Simulation summary

Q: What does transition-state theory on optB88-vdW//r²SCAN+rVV10 (no better than guessing on published processes) give for the initial uptake of bis(ethylcyclopentadienyl)ruthenium after the inhibitor butanal (100 Pa; a layer with a one-molecule gap in each cell wherever it stays) on bare Ru(0001) surface relative to the AlN(0001) surface with NH2 on three quarters of its outermost Al atoms and NH3 on the remainder (precursor at 10 Pa) (remark: r2SCAN+rVV10 missed its lab check on sticking probabilities; first steps on ideal surfaces, not a film's selectivity; this approach missed its lab check on selectivity; uptake on AlN is rough; uptake on Ru(0001) may be too high)?
A: The log10 of the uptake rate ratio of Ru(0001) to AlN at 150 °C is 32.4, the log10 of the uptake rate ratio of Ru(0001) to AlN at 250 °C is 27.0 and the log10 of the uptake rate ratio of Ru(0001) to AlN at 350 °C is 23.1.